## MgTiZn2 (Fm-3m)
HSE06 results
calculated electronic band gap: 0.00 eV

## monoclinic CdTlFBr2 (P21/m), 2D sheet, 1L nanosheet
HSE06 results
calculated E_g^dir: 4.396 eV